DFT results

Crystal  Space group  Case  Functional  Ionization potential [eV]
chalcopyrite ZnGeN2(110) surface  -  8.0 Å slab  HSEsol  6.6
Sc2Te3(010) surface  C2/c  6.1 Å slab  r²SCAN  5.1